Computed values

According to optB88-vdW, SrGa2P2 in R-3m (remark: doubtful: the gap is so narrow that the bands may be crossed or inverted) has a theoretical energy gap of 0.14 eV.